First-principles data

interface between Fe3Nb and a-SiO2; DFT (r2SCAN) (remark: a learned potential made the glass); effective work function: 3.885 eV; work function of the parted electrode: 3.834 eV
ML GeSe/Ir(111) interface; r2SCAN+rVV10; unrelaxed work of separation: 1.875 J/m²; spacing: 2.426 Å; work function of the contact: 5.635 eV; change of vacuum level on adding the sheet: -1.255 eV
cubic AgBr(100)/monoclinic In2Si2O7(110); r2SCAN+rVV10; work of separation: 0.59 J/m²; shortest distance across: 2.44 Å; interface dipole: -0.05 eV
orthorhombic YCuS2(001)/trigonal BaMg2As2(0001) stack; r2SCAN+rVV10 with HSE06 band edges; valence offset (film less substrate): -1.67 eV; conduction offset (film less substrate): -0.59 eV
SiGe (90.625% Ge)/In0.4375Ga0.5625As0.0625P0.9375 heterojunction grown on Ge(110); HSE06 + spin-orbit coupling; hole barrier from the first layer into the second: 0.927 eV; calculated first layer's gap: 0.749 eV; calculated second layer's gap: 1.888 eV
PdSi on a Si(110) substrate, with interfacial Al; r2SCAN with HSE06 band edges (remark: this method failed its lab check); electron barrier: 0.64 eV; hole barrier: 0.48 eV
Pt(111)–C(0001) (graphite structure) interface; r2SCAN+rVV10; spacing: 3.43 Å
monoclinic Bi2O3(10-1)/tetragonal Ga2AsP(001) [zincblende (100)]; r2SCAN+rVV10; work of separation: 0.92 J/m²; shortest distance across: 1.82 Å; interface dipole: -1.31 eV